Calculated properties

crystal, system, functional, remark, "differential adsorption reaction energy per molecule, 0 → 0.6 molecules/nm² (negative = exothermic) [eV]"
Ru(0001) surface covered by disordered RuO₂ with 3.8 OH/nm² (Ru native-oxide model), "inhibitor layer of pyridine (bound by pyridine → pyridine*), 1.57 nm² surface unit cell", r2SCAN+rVV10, this method missed its lab check on layers' densities and losses; one patch of a glass that a learned potential made, -1.69